Simulation summary

HSE run on triclinic C₆H₁₂MnO₁₄P₂ (space group P1̄, #2) finished: theoretical band-gap energy = 3.83 eV
r²SCAN+rVV10 run on triclinic AgC₃O₂N₄H₃ (space group P1̄, #2) finished: ratio of bulk modulus to shear modulus = 2.36, longitudinal acoustic velocity = 3.66 km/s, transverse sound velocity = 1.91 km/s, mean sound speed = 2.13 km/s, θ_Debye = 293 K, lower limit of lattice thermal conductivity = 0.89 W/mK
r²SCAN run on cubic Fe₄HfMg (space group F4̄3m, #216) finished: imaginary dielectric function ε_2 (interband only) at 3 eV = 17, imaginary dielectric function ε_2 (interband only) at 5 eV = 7.9
r²SCAN run on rhombohedral zinc germanium arsenide (space group R3m, #160) finished: average net Bader charge per Zn atom = 0.55 e, average net Bader charge per Ge atom = 0.48 e, average net Bader charge per As atom = -0.51 e